## gas-phase reaction SnH3(iBu) → SnH4 + Me2C=CH2
transition-state theory on PBE0-D3(BJ) results
remark: not checked against measurements
log10[k∞(200 °C)/s⁻¹]: -20.7
log10[k∞(300 °C)/s⁻¹]: -14.8
log10[k∞(400 °C)/s⁻¹]: -10.6

## gas-phase reaction B(vinyl)3 → BH(vinyl)2 + C2H2
transition-state theory on ωB97M(2)//PBE0-D3(BJ) results
remark: not checked against measurements
log10[k∞(200 °C)/s⁻¹]: -8.9
log10[k∞(300 °C)/s⁻¹]: -4.7
log10[k∞(400 °C)/s⁻¹]: -1.8

## gas-phase reaction Ga(OMe)3 → GaH(OMe)2 + HCHO
transition-state theory on PBE0-D3(BJ) results
remark: not checked against measurements
log10[k∞(200 °C)/s⁻¹]: -5.5
log10[k∞(300 °C)/s⁻¹]: -2.2
log10[k∞(400 °C)/s⁻¹]: 0.2

## gas-phase reaction Si(OMe)3(OiPr) → SiH(OMe)3 + Me2CO
transition-state theory on CCSD(T)//PBE0-D3(BJ) results
remark: not checked against measurements
log10[k∞(200 °C)/s⁻¹]: -20.7
log10[k∞(300 °C)/s⁻¹]: -14.8
log10[k∞(400 °C)/s⁻¹]: -10.6

## gas-phase reaction Mo(NtBu)2H(StBu) → Mo(NtBu)2 + tBuSH
transition-state theory on r2SCAN-D4//PBE0-D3(BJ) results
remark: not checked against measurements; the saddle lies below the separated products; a ground state's spin is unsure; the program warned about an electronic state; the products need a change of spin
log10[k∞(200 °C)/s⁻¹]: -12.9
log10[k∞(300 °C)/s⁻¹]: -7.0
log10[k∞(400 °C)/s⁻¹]: -2.9

## gas-phase reaction Si(NHMe)(NMe2)3 → SiH(NMe2)3 + HN=CH2
transition-state theory on ωB97M(2)//PBE0-D3(BJ) results
remark: not checked against measurements
log10[k∞(200 °C)/s⁻¹]: -24.9
log10[k∞(300 °C)/s⁻¹]: -18.3
log10[k∞(400 °C)/s⁻¹]: -13.8

## gas-phase reaction ZrCl3(NHtBu) → ZrCl3(NH2) + Me2C=CH2
transition-state theory on PBE0-D3(BJ) results
remark: not checked against measurements
log10[k∞(200 °C)/s⁻¹]: -13.9
log10[k∞(300 °C)/s⁻¹]: -9.0
log10[k∞(400 °C)/s⁻¹]: -5.4

## gas-phase reaction Ge(OEt)2 → Ge(OH)(OEt) + C2H4
transition-state theory on r2SCAN-D4//PBE0-D3(BJ) results
remark: not checked against measurements
log10[k∞(200 °C)/s⁻¹]: -13.9
log10[k∞(300 °C)/s⁻¹]: -9.1
log10[k∞(400 °C)/s⁻¹]: -5.7

## gas-phase reaction GaH2Me → GaH + CH4
transition-state theory on ωB97M-V//PBE0-D3(BJ) results
remark: not checked against measurements
log10[k∞(200 °C)/s⁻¹]: -16.3
log10[k∞(300 °C)/s⁻¹]: -10.9
log10[k∞(400 °C)/s⁻¹]: -7.2

## gas-phase reaction Ga(NHtBu)3 → Ga(NH2)(NHtBu)2 + Me2C=CH2
transition-state theory on r2SCAN-D4//PBE0-D3(BJ) results
remark: not checked against measurements
log10[k∞(200 °C)/s⁻¹]: -15.7
log10[k∞(300 °C)/s⁻¹]: -10.7
log10[k∞(400 °C)/s⁻¹]: -7.1

## gas-phase reaction Sc(NiPr2)3 → ScH(NiPr2)2 + iPrN=CMe2
transition-state theory on r2SCAN-D4//PBE0-D3(BJ) results
remark: not checked against measurements; the saddle lies below the separated products
log10[k∞(200 °C)/s⁻¹]: 2.6
log10[k∞(300 °C)/s⁻¹]: 5.6
log10[k∞(400 °C)/s⁻¹]: 6.8

## gas-phase reaction TeH(OMe) → Te + MeOH
transition-state theory on ωB97M-V//PBE0-D3(BJ) results
remark: not checked against measurements; the products need a change of spin
log10[k∞(200 °C)/s⁻¹]: -5.4
log10[k∞(300 °C)/s⁻¹]: -2.2
log10[k∞(400 °C)/s⁻¹]: 0.1

## gas-phase reaction SnH3Cl → SnH2 + HCl
transition-state theory on ωB97M-V//PBE0-D3(BJ) results
remark: not checked against measurements
log10[k∞(200 °C)/s⁻¹]: -9.1
log10[k∞(300 °C)/s⁻¹]: -5.1
log10[k∞(400 °C)/s⁻¹]: -2.2

## gas-phase reaction InCl2(NHEt) → InCl2(NH2) + C2H4
transition-state theory on ωB97M(2)//ωB97M-V results
remark: not checked against measurements
log10[k∞(200 °C)/s⁻¹]: -17.7
log10[k∞(300 °C)/s⁻¹]: -12.2
log10[k∞(400 °C)/s⁻¹]: -8.4

## the gas-phase reaction AlH2(vinyl) → AlH + C2H4
transition-state theory on ωB97M(2)//ωB97M-V results
remark: not checked against measurements
log10[k∞(200 °C)/s⁻¹]: -18.7
log10[k∞(300 °C)/s⁻¹]: -13.1
log10[k∞(400 °C)/s⁻¹]: -9.2

## gas-phase reaction Sb(OiPr)3 → SbH(OiPr)2 + Me2CO
transition-state theory on ωB97M-V//PBE0-D3(BJ) results
remark: not checked against measurements
log10[k∞(200 °C)/s⁻¹]: -6.4
log10[k∞(300 °C)/s⁻¹]: -2.9
log10[k∞(400 °C)/s⁻¹]: -0.5